Calculated properties

Formula & System & Theory & Remark & ε(+2/+1) − E$_{VBM}$, 4H-SiC [eV] & +2/+1 defect level measured down from the conduction-band bottom of 4H-SiC [eV] & E(+2/+1) − E$_{V}$, with E$_{V}$ of amorphous SiO$_{2}$ [eV] & (+2/+1) charge transition level below the CBM of amorphous SiO$_{2}$ [eV] & ε(+1/0) − E$_{VBM}$, 4H-SiC [eV] & +1/0 defect level measured down from the conduction-band bottom of 4H-SiC [eV] \\
\hline
near-interface C interstitial in the nitrided SiO$_{2}$/4H-SiC(11$\bar{2}$0) stack & depth 0.1 Å in a-SiO$_{2}$ from interface 2, q = +2: 1 H, 1 N and 1 Si neighbours, q = -2: 1 O and 2 Si neighbours & HSE06 & one site in one model; the defect moves or rebonds away from this site; this method missed its lab check & 0.21 & 2.93 & 2.81 & 4.67 & 0.24 & 2.90 \\